First-principles data

## SrYCoO4 (P1, #1)
r2SCAN+U results
distance between the nearest cobalt and oxygen atoms: 1.87 Å
distance between the nearest yttrium and oxygen atoms: 2.26 Å
distance between the nearest strontium and oxygen atoms: 2.36 Å

## ScNi4Au (F-43m, #216)
r2SCAN results
volume-normalised absorption cross-section of a small spherical particle in water over 400–700 nm: 19 μm²/μm³
volume-normalised absorption cross-section of a small spherical particle in water over 700–1350 nm: 3.4 μm²/μm³

## CaMnO3 (calcium manganite) (I4/mcm, #140)
r2SCAN+U results
largest sphere-integrated spin magnetic moment: 2.52 Bohr magnetons
ΔE (lowest non-altermagnetic order minus lowest altermagnetic order): -1.9 meV per magnetic atom
expt.: CaMnO3 (orthorhombic perovskite, Pnma): ordered moment 2.75 μB (for Mn)

## ScIr2Ga2 (P4/mbm, #127)
r2SCAN results
reflectivity at 450 nm: 48 %
reflectivity at 550 nm: 46 %
reflectivity at 633 nm: 51 %
reflectivity at 650 nm: 53 %

## La2Te3 (lanthanum(III) telluride) (I-42d, #122)
r2SCAN+rVV10 results
tellurium 5p band centre (filled states only, valence band top at zero): -2.08 eV

## RaZnO2 (P3121, #152)
r2SCAN results
hole effective mass m_h* in the (001) plane: 3.0 m_e
hole mass parallel to the c-axis: 3.9 m_e

## ScCu (Pnma, #62)
r2SCAN results
EFG V_zz (Sc): 2.68 ×10²¹ V/m²
η_Q(Sc): 0.63
Sc quadrupolar coupling constant C_Q (absolute value): 14.3 MHz
position of the highest-frequency peak in the scandium NQR spectrum: 2.93 MHz
EFG V_zz (Cu): -5.21 ×10²¹ V/m²
η_Q(Cu): 0.31

## CsInHfF6 (P312, #149)
r2SCAN results
energy offset between the first and second valence bands: 2.74 eV

## FeRuRhSi (F-43m, #216)
r2SCAN + spin-orbit coupling results
μ_orb of Fe (spins ∥ a): 0.052 Bohr magnetons
μ_orb of Ru (spins ∥ a): 0.006 Bohr magnetons
μ_orb of Rh (spins ∥ a): 0.022 Bohr magnetons

## NaBa2AmO6 (Fm-3m, #225)
r2SCAN results
Ba 5p PDOS per atom integrated over occupied states: 5.9
barium 5p band centre (filled states only, valence band top at zero): -11.57 eV
Am 6d PDOS per atom integrated over occupied states: 1.7
americium 6d band centre (filled states only, valence band top at zero): -3.77 eV
Am 5f PDOS per atom integrated over occupied states: 5.9
americium 5f band centre (filled states only, valence band top at zero): -1.74 eV

## Rb2Cr2O7 (P-1)
r2SCAN results
distance between the nearest chromium and oxygen atoms: 1.60 Å
distance between the nearest rubidium and oxygen atoms: 2.85 Å

## SrCaLa2Co (P4/mmm, #123)
r2SCAN results
interband contribution to ε_2 at 3 eV: 8.4
interband contribution to ε_2 at 5 eV: 1.9

## La3Mn4AmO12 (Pm, #6)
r2SCAN+U results
formation energy per atom: -2.9 eV atom⁻¹

## Ba3YbRu2O9 (P63/mmc, #194)
r2SCAN results
transport spin polarization: -100 %

## Ti4RuBi2 (I4/mcm, #140)
r2SCAN results
formation energy per atom: -0.3 eV atom⁻¹

## Hf3Ni20B6 (Fm-3m, #225)
r2SCAN results
cell volume per atom: 10 Å^3/atom

## Sr2Pt4CuP3 (P-4m2, #115)
r2SCAN results
density of states at the Fermi level with spin-orbit coupling: 0.40 per eV per atom

## Ba2ZnFe2F14 (Pc, #7)
r2SCAN+U results
Ba 5p PDOS per atom integrated over occupied states: 6.0
barium 5p band centre (filled states only, valence band top at zero): -9.20 eV
Zn 3d PDOS per atom integrated over occupied states: 9.9
zinc 3d band centre (filled states only, valence band top at zero): -3.56 eV
Fe 3d PDOS per atom integrated over occupied states: 5.5
iron 3d band centre (filled states only, valence band top at zero): -5.36 eV

## VSb2O5 (Pnma)
r2SCAN+U results
magnetic moment: 0.0 μB per atom

## Zr2Rh5Pt (Pbam, #55)
r2SCAN results
Zr 4d PDOS at E_F (states/eV/Zr atom): 0.40
Rh 4d PDOS at E_F (states/eV/Rh atom): 0.63
Pt 5d PDOS at E_F (states/eV/Pt atom): 0.33

## Ta4Nb2In3C3 (C2/c, #15)
r2SCAN results
cell volume per atom: 16 Å^3/atom

## Y2Ni12P7 (P-3)
r2SCAN results
Fermi-level density of states: 0.51 per eV per atom

## CaSnS2 (Pmn21, #31)
r2SCAN results
cell volume per atom: 24 Å^3/atom

## Ba2CaUO6 (C2/m, #12)
r2SCAN shifted to the HSE06 gap results
n(0): 1.95
optical permittivity ε_opt: 3.79
refractive index at a wavelength of 589 nm: 1.98
long-wavelength birefringence: 0.021
Δn at 589 nm: 0.022
ν_d: 36